revPBE+D3 gives ZnCdMgO3 (P3m1, trigonal) (+4.5% uniaxial strain along [0001], other dimensions held) a computed band gap of 0.51 eV.
HSE06@PBE gives MgZnGe2O6 (R3) a computed band gap of 4.51 eV.
RPBE predicts that thiospinel Co2ZnS4 has a computed band gap of 0.53 eV.
GGA-PBEsol gives NbHfPb2O6 (P4/mmm, tetragonal) (at 5 GPa) a computed band gap of 0.00 eV.
GGA-PBE predicts that Ruddlesden-Popper dibarium stannate (I4/mmm, tetragonal) has a computed band gap of 2.56 eV.
HSE06@PBE predicts that lithium hexafluoroplatinate(IV) (P42/mnm, tetragonal) (+1% biaxial strain in the (001) plane) has a computed band gap of 4.70 eV.
optB86b-vdW predicts that Ti2Zr2HfN5 (R3m, rhombohedral) has a computed band gap of 0.00 eV.
r²SCAN gives PtCoW8Si2 (P422, tetragonal) a computed band gap of 0.00 eV.
HSE06@PBE predicts that ZrO2 (Pca21) (+0.5% biaxial strain in the (001) plane) has a computed band gap of 5.90 eV. As measured, unstrained ZrO2 (phase not stated) has a band gap of 5.8 eV (indirect).
HSEsol gives SnGeSi (Pm, monoclinic) (remark: doubtful: the step to a band edge, which was taken from another method's bands, may not hold here) a computed band gap of 0.23 eV.
LDA (VWN) gives Ni3Pt3Fe2 (P4mm, tetragonal) (+2% biaxial strain in the (001) plane) a computed band gap of 0.00 eV.
PBE0@PBE predicts that Ga3InP4 (Pm, monoclinic) has a computed band gap of 2.35 eV.